First-principles data

Q: What does HSE06 with r2SCAN's spin-orbit shift give for a MoTeS/MoS2 heterobilayer?
A: The computed E_g(MoS2) is 2.07 eV and the computed E_g(MoTeS) is 1.49 eV.

Q: What does HSE06 with r2SCAN's spin-orbit shift give for a PdS2/PtTe2 heterobilayer?
A: The computed E_g(PtTe2) is 0.646 eV and the computed E_g(PdS2) is 2.21 eV.

Q: What does HSE06 with r2SCAN's spin-orbit shift give for MoSeS on PtS2?
A: The computed E_g(PtS2) is 2.62 eV and the computed E_g(MoSeS) is 1.94 eV.

Q: What does HSE06 with r2SCAN's spin-orbit shift give for a MgAl2S4/ZrS2 heterobilayer?
A: The computed E_g(ZrS2) is 1.98 eV and the computed E_g(MgAl2S4) is 3.02 eV.

Task: estimate the HSE06 with r2SCAN's spin-orbit shift result for phosphorene on In2Se3-tet.
Answer: computed E_g(In2Se3-tet) 1.50 eV and computed E_g(phosphorene) 1.55 eV

Task: estimate the HSE06 with r2SCAN's spin-orbit shift result for SiH on ZrSe2.
Answer: computed E_g(ZrSe2) 1.08 eV and computed E_g(SiH) 2.91 eV

Task: estimate the HSE06 with r2SCAN's spin-orbit shift result for a ZrS2/WSTe heterobilayer (remark: unreliable, as it has next to no gap).
Answer: computed E_g(WSTe) 1.65 eV and computed E_g(ZrS2) 1.98 eV

Q: What does HSE06 with r2SCAN's spin-orbit shift give for a BiTeCl/PdS2 heterobilayer?
A: The computed E_g(PdS2) is 2.21 eV and the computed E_g(BiTeCl) is 1.54 eV.